[r2SCAN] orthorhombic Sr3Cu4Sn4 (Immm): volume-normalised absorption cross-section of a small spherical particle in water over 400–700 nm = 22 μm²/μm³, volume-normalised absorption cross-section of a small spherical particle in water over 700–1350 nm = 9.0 μm²/μm³